First-principles data

1. a free-standing (001) film of 2 cation layers cut from tetragonal (P42/nmc) ZrO2, indexed on a 3.6 × 3.6 × 5.2 Å cell, bare: one-shot HSE06 on r²SCAN+rVV10 orbitals and geometries (remark: this method missed its lab check; the k-mesh can miss a band edge) ionisation energy from the bulk band edge (mean of both faces) 8.20 eV
2. gas-phase dissociation Te(iPr)2 → Te(iPr) + iPr: PBE0-D3(BJ)//ωB97X-D3(BJ) (remark: not checked against measurements; a structure keeps a stray imaginary mode) 0 K bond dissociation energy 1.98 eV
3. aqueous Si-H bond oxidation with AcOOH as the oxidant in the Si(GeH3)(SiH3)(OH)-H cluster used to model SiGe, 3 further explicit waters, etchant at 1 mol/L, a second alternative to the lowest path found, one-step oxidation: r²SCAN-D4/SMD//B3LYP-D4 (remark: this method missed its lab check) Gibbs free energy barrier at 25 °C (largest rise from the reactants or any preceding minimum) 64.6 kJ/mol
4. low-density non-crystalline InGaZnO4 (mass density 4.75 g/cm³), O atom (of a hydroxyl; neighbours Zn at 2.11 Å (which has 4 O), In at 2.24 Å (5 O), Zn at 2.25 Å (4 O); H at 0.975 Å; 0.98 Å from the defect) at interstitial H (charge +1; as a hydroxyl; nearest metals Zn at 2.4 Å, Zn at 2.4 Å, Ga at 2.7 Å, In at 2.9 Å and Zn at 3.4 Å): LAK on r²SCAN geometries (remark: such values missed their lab check; a learned potential made the glass) ¹⁷O quadrupolar coupling constant C_Q -5.50 MHz, asymmetry parameter η of the electric field gradient tensor 0.17